When the (100) surface plane of WRuNi2 (I-4m2, tetragonal) (7.4 Å thick) is calculated with HSE03, the density of states within about 0.2 eV of the Fermi level is 0.709 states/eV per atom.